Calculated properties

(02-21)-oriented Be2Ni2P surface (#164), no spin by DFT (r2SCAN) -> surface energy 1.02 J/m2
Rh3BiS6 (#163), temperature: 900, bands: hse06, carriers: holes, doping: 19 by phonons at Γ and the response to a field (r²SCAN+rVV10) -> static permittivity, as AMSET was given it 29.2, polar phonon's effective energy 16 meV